DFT results

- amorphous InGaZnO4 quenched at 3 K/ps, H atom (of a hydroxyl; nearest O at 0.971 and 2.08 Å; its O has Ga at 1.92 Å (which has 5 O), In at 2.18 Å (5 O)) at interstitial H (charge -1; as a hydroxyl; nearest metals Ga at 2.4 Å, In at 2.7 Å, Ga at 2.7 Å, In at 2.9 Å and Ga at 3.2 Å): HSE06 on r2SCAN geometries (remark: such values missed their lab check, which had only other elements; a learned potential made the glass; it may ionize in a larger cell; metals trap two of the electrons, and in HSE06 such forms are almost never as stable as charge +1) ²H quadrupole coupling constant C_Q 0.278 MHz, EFG asymmetry parameter η 0.09